Computed values

DFT (r2SCAN) predicts that monoclinic Hf<sub>3</sub>SnO<sub>8</sub> (space group #3) (at 600 K) has a lattice thermal conductivity of 5.5 W/(m·K), a phonon thermal conductivity of the isotopically pure crystal of 5.6 W/(m·K), a polycrystalline lattice thermal conductivity (100 nm grain size) of 4.1 W/(m·K), a lattice component of thermal diffusivity of 1.8 mm²/s, a C<sub>V</sub> of 3.15 MJ/(m³ K) and a specific-heat-weighted anharmonic phonon linewidth in percent of frequency of 3.0.
DFT (r2SCAN) gives trigonal InGaTeO<sub>6</sub> (space group #163) (at 300 K) a lattice thermal conductivity of 14 W/(m·K), a phonon thermal conductivity of the isotopically pure crystal of 14 W/(m·K), a polycrystalline lattice thermal conductivity (100 nm grain size) of 7.8 W/(m·K), a lattice component of thermal diffusivity of 5.3 mm²/s, a C<sub>V</sub> of 2.64 MJ/(m³ K) and a specific-heat-weighted anharmonic phonon linewidth in percent of frequency of 1.1.
DFT (r2SCAN) predicts that cubic HfAuAl (space group #216) (at 300 K) has a lattice thermal conductivity of 30 W/(m·K), a phonon thermal conductivity of the isotopically pure crystal of 30 W/(m·K), a polycrystalline lattice thermal conductivity (100 nm grain size) of 11 W/(m·K), a lattice component of thermal diffusivity of 16 mm²/s, a C<sub>V</sub> of 1.91 MJ/(m³ K) and a specific-heat-weighted anharmonic phonon linewidth in percent of frequency of 0.21.
DFT (r2SCAN) gives tetragonal BaSr<sub>2</sub>AlO<sub>4</sub>F (space group #140) (at 600 K) a lattice thermal conductivity of 1.8 W/(m·K), a phonon thermal conductivity of the isotopically pure crystal of 1.8 W/(m·K), a polycrystalline lattice thermal conductivity (100 nm grain size) of 1.6 W/(m·K), a lattice component of thermal diffusivity of 0.70 mm²/s, a C<sub>V</sub> of 2.64 MJ/(m³ K) and a specific-heat-weighted anharmonic phonon linewidth in percent of frequency of 4.8.
r2SCAN+rVV10 gives monoclinic Ba<sub>2</sub>Mg<sub>2</sub>P<sub>3</sub> (space group #12) (at 600 K) an a-axis phonon thermal conductivity κ<sub>ph</sub> of 1.3 W/(m·K), a b-axis lattice thermal conductivity of 2.0 W/(m·K) and a lattice thermal conductivity along [001] of 1.3 W/(m·K).
r2SCAN+U+rVV10 predicts that hexagonal NiO<sub>2</sub> (space group #186) (at 300 K) has a lattice thermal conductivity of 270 W/(m·K), a phonon thermal conductivity of the isotopically pure crystal of 330 W/(m·K), a polycrystalline lattice thermal conductivity (100 nm grain size) of 95 W/(m·K), a lattice component of thermal diffusivity of 98 mm²/s, a C<sub>V</sub> of 2.78 MJ/(m³ K) and a specific-heat-weighted anharmonic phonon linewidth in percent of frequency of 0.17.
DFT (r2SCAN) predicts that Mg6ZrO8 (space group Fm-3m) (at 600 K) has a lattice thermal conductivity of 4.3 W/(m·K), a phonon thermal conductivity of the isotopically pure crystal of 4.3 W/(m·K), a polycrystalline lattice thermal conductivity (100 nm grain size) of 3.5 W/(m·K), a lattice component of thermal diffusivity of 1.2 mm²/s, a C<sub>V</sub> of 3.66 MJ/(m³ K) and a specific-heat-weighted anharmonic phonon linewidth in percent of frequency of 6.3.
DFT (r2SCAN) gives hexagonal BaAl(BO<sub>3</sub>)F<sub>2</sub> (space group #176) (at 600 K) an a-axis phonon thermal conductivity κ<sub>ph</sub> of 1.8 W/(m·K), a b-axis lattice thermal conductivity of 1.8 W/(m·K) and a lattice thermal conductivity along [001] of 1.3 W/(m·K).
DFT (r2SCAN) gives orthorhombic BaTm<sub>2</sub>O<sub>4</sub> (space group #62) (at 300 K) an a-axis phonon thermal conductivity κ<sub>ph</sub> of 5.3 W/(m·K), a b-axis lattice thermal conductivity of 11 W/(m·K) and a lattice thermal conductivity along [001] of 4.7 W/(m·K).
DFT (r2SCAN) predicts that monoclinic Zn<sub>2</sub>Al<sub>2</sub>S<sub>5</sub> (space group #4) (at 300 K) has an a-axis phonon thermal conductivity κ<sub>ph</sub> of 8.5 W/(m·K), a b-axis lattice thermal conductivity of 10 W/(m·K) and a lattice thermal conductivity along [001] of 7.7 W/(m·K).
DFT (r2SCAN) gives tetragonal Li<sub>2</sub>CdZrF<sub>8</sub> (space group #82) (at 300 K) an a-axis phonon thermal conductivity κ<sub>ph</sub> of 2.9 W/(m·K), a b-axis lattice thermal conductivity of 2.9 W/(m·K) and a lattice thermal conductivity along [001] of 3.3 W/(m·K).
DFT (r2SCAN) gives CaSnWO6 (space group P-31c) (at 600 K) an a-axis phonon thermal conductivity κ<sub>ph</sub> of 3.1 W/(m·K), a b-axis lattice thermal conductivity of 3.1 W/(m·K) and a lattice thermal conductivity along [001] of 1.6 W/(m·K).